First-principles data

Calculations on CuZnW2O8 in No. 1 with r2SCAN+U yield a maximum on-site magnetic moment of 0.74 Bohr magnetons, a saturation magnetization of 0.00 T and a magnetic energy difference ΔE = E_other − EFM (lowest-energy other order) of -2 meV per magnetic atom.
Calculations on Cr23C6-type Fe23B6 with DFT-r2SCAN yield a maximum on-site magnetic moment of 3.08 Bohr magnetons, a saturation magnetization of 2.21 T, an unsigned degree of spin polarisation at EF of 40 % and a magnetic energy difference ΔE = E_other − EFM (lowest-energy other order) of 51 meV per magnetic atom. Measurements on Fe23B6 (Fm-3m) find a saturation magnetisation of 1.696 T.
Calculations on Mn3Co4Ge in No. 229 with DFT-r2SCAN yield a maximum on-site magnetic moment of 3.10 Bohr magnetons, a saturation magnetization of 1.65 T, an unsigned degree of spin polarisation at EF of 93 % and a magnetic energy difference ΔE = E_other − EFM (lowest-energy other order) of 80 meV per magnetic atom.
Calculations on Co2Se2ICl in Pmm2 with r2SCAN+rVV10 (remark: the magnetic order is undecided) yield a maximum on-site magnetic moment of 0.28 Bohr magnetons, a saturation magnetization of 0.00 T and a magnetic energy difference ΔE = E_other − EFM (lowest-energy other order) of -1 meV per magnetic atom.
Calculations on Na2Cu5Ge4O14 in P-1 with r2SCAN+U yield a maximum on-site magnetic moment of 0.70 Bohr magnetons, a saturation magnetization of 0.00 T and a magnetic energy difference ΔE = E_other − EFM (lowest-energy other order) of -19 meV per magnetic atom.
Calculations on Ba3CoO5 in I4/mcm with DFT-r2SCAN yield a maximum on-site magnetic moment of 2.91 Bohr magnetons, a saturation magnetization of 0.00 T and a magnetic energy difference ΔE = E_other − EFM (lowest-energy other order) of -2 meV per magnetic atom.
With DFT-r2SCAN, we obtain for MgCoNi in No. 38 a maximum on-site magnetic moment of 1.86 Bohr magnetons, a saturation magnetization of 0.59 T, an unsigned degree of spin polarisation at EF of 42 % and a magnetic energy difference ΔE = E_other − EFM (lowest-energy other order) of 20 meV per magnetic atom.
With DFT-r2SCAN, we obtain for Cr3AlB4 in No. 47 (remark: the magnetic order is undecided) a maximum on-site magnetic moment of 1.53 Bohr magnetons, a saturation magnetization of 0.00 T, an unsigned degree of spin polarisation at EF of 0.00 % and a magnetic energy difference ΔE = E_other − EFM (lowest-energy other order) of -1 meV per magnetic atom.
Calculations on MgMoF6 in No. 148 with DFT-r2SCAN (remark: the magnetic order is undecided) yield a maximum on-site magnetic moment of 1.10 Bohr magnetons, a saturation magnetization of 0.22 T and a magnetic energy difference ΔE = E_other − EFM (lowest-energy other order) of 1 meV per magnetic atom.
Calculations on V2Al in I4/mmm with DFT-r2SCAN (remark: the magnetic order is undecided) yield a maximum on-site magnetic moment of 0.68 Bohr magnetons, a saturation magnetization of 0.00 T, an unsigned degree of spin polarisation at EF of 0.00 % and a magnetic energy difference ΔE = E_other − EFM (lowest-energy other order) of -2 meV per magnetic atom.
With DFT-r2SCAN, we obtain for Sr3PuN4 in No. 42 a maximum on-site magnetic moment of 2.10 Bohr magnetons, a saturation magnetization of 0.17 T and a magnetic energy difference ΔE = E_other − EFM (lowest-energy other order) of 2 meV per magnetic atom.
Calculations on K2VTe3O12 in No. 166 with DFT-r2SCAN (remark: the magnetic order is undecided) yield a maximum on-site magnetic moment of 0.74 Bohr magnetons and a saturation magnetization of 0.05 T.